With r²SCAN+rVV10//rev-vdW-DF2, we obtain for the dissociation of adsorbed CH2C(CH2)O into adsorbed CH2C(CH)O and H on Ru(10-15) (remark: the same calculation in rev-vdW-DF2 missed its lab check) a forward barrier Ea,fwd, referenced to the adsorbed reactant of 0.57 eV.

Calculations on the dissociation of adsorbed BH2 into adsorbed BH and H on Mo(111) with r²SCAN+rVV10//rev-vdW-DF2 (remark: the same calculation in rev-vdW-DF2 missed its lab check) yield a forward barrier Ea,fwd, referenced to the adsorbed reactant of 0.46 eV.